Simulation summary

- self-trapped hole center in the peroxide configuration (q = +2) in a low-density (5.53 g/cm³) a-InGaZnO4 model, mean over sites at the top of the valence band: HSE06 (remark: a learned potential made the glass; not checked against measurements, and a related check on crystals missed) transition level (2+/0) below Ec 1.78 eV, transition level (2+/0) above Ev 0.74 eV